Simulation summary

When orthorhombic TaMoCo4Ni2 in Amm2 is calculated with PET-OMat-S (machine-learned potential), the formation energy is -0.17 eV per atom.
When hexagonal AlBN2 in P-62m is calculated with r²SCAN (remark: doubtful: it includes the strain energy of another functional's geometry), the formation energy is -1.08 eV per atom.
We ran SevenNet-l3i5 (machine-learned potential) on orthorhombic Zr2HfO6 in Immm and found that its formation energy is -3.34 eV per atom.
We ran rev-vdW-DF2 on monoclinic CuSnO2 in Pm and found that its formation energy is -0.93 eV per atom.
We ran PW91 on rutile-type CrO2 (TiO2 (rutile) type input geometry) (remark: doubtful: it includes the strain energy of another functional's geometry) and found that its formation energy is -2.01 eV per atom. As measured, CrO2 (P42/mnm) has a formation enthalpy of -582 kJ/mol, or -2.01 eV/atom (298 K).
We ran PET-MAD-S 1.6 (machine-learned potential) on trigonal PbSi2CGe2 in P3m1 and found that its formation energy is 0.37 eV per atom.
When Sn3GeO4 in Cm is calculated with LDA (remark: doubtful: it includes the strain energy of another functional's geometry), the formation energy is -1.46 eV per atom.
When cubic CuCoAl2 in Fm-3m is calculated with GGA-PBEsol, the formation energy is -0.38 eV per atom.
When trigonal HfTaCSn in P3m1 is calculated with GGA-PBE (remark: doubtful: it includes the strain energy of another functional's geometry), the formation energy is 0.54 eV per atom.
We ran GGA-PBE on tetragonal PrNi2Sb2 in I4/mmm (remark: not the ground state) and found that its formation energy is -0.59 eV per atom.
When W3ZrS4Se4 in P3m1 is calculated with LDA (remark: doubtful: it includes the strain energy of another functional's geometry), the formation energy is -0.88 eV per atom.
We ran LDA on tetragonal CdSnO2 in P4mm and found that its formation energy is -1.06 eV per atom.
When hexagonal Y3Ni7B2 in P63/mmc is calculated with GGA-PBE, the formation energy is -0.50 eV per atom.
When monoclinic Hf2ZrCN2 in C2 (C2 ordering) is calculated with PET-OMat-S (machine-learned potential), the formation energy is -1.58 eV per atom.
We ran MACE-MPA-0 (machine-learned potential) on trigonal PbSi3C2Ge2 in P3m1 and found that its formation energy is 0.17 eV per atom.
When cubic NaO in Pm-3m is calculated with PBEsol+D3(BJ) (remark: doubtful: it includes the strain energy of another functional's geometry), the formation energy is -0.72 eV per atom. Experiment gives Na2O2 (P-62m) a formation enthalpy of -510.9 kJ/mol (298 K).